Computed values

Compound, Space group, Case, Functional, E_vac − E_VBM [eV]
LiCa₂C₃H (100), P4/mbm, "terminated by Ca over C, from the bulk band edges", hybrid DFT (HSE06), 2.03
MgGaVO4, Imma, "(101) surface, ending in half a plane of O over MgV2, from the bulk band edges", r2SCAN+U, 5.79